cubic TaRu$_3$ [Pm$\bar{3}$m, no. 221] | the RPA on formation and cohesion (on r2SCAN's orbitals) | cohesive energy by the RPA 7.15 eV per atom | formation energy by the RPA -0.20 eV per atom